C2 Si1 Ti1 [#156], (0001) plane strained biaxially by -1.5%; DFT-LDA; effective mass of electrons: 0.91 m_e
C1 Hf4 N5 Ti2 [#164]; DFT (PBE); electronic density of states near the Fermi level (within about 0.4 eV): 0.289 states/eV per atom
C1 Ge3 [#156], (0001) plane strained biaxially by +0.8%; GFN1-xTB (tight binding); electronic density of states near the Fermi level (within about 0.2 eV): 0.136 states/eV per atom; strain-induced change in total energy: 1.372 meV per atom; mean in-plane stress σ_∥ (positive = tensile): 1.410 GPa
Pb2SnS2Te [Immm], -4.5% biaxial strain in the (001) plane; DFT (PBE); strain-induced change in total energy: 36.02 meV per atom; mean in-plane stress σ_∥ (positive = tensile): -4.535 GPa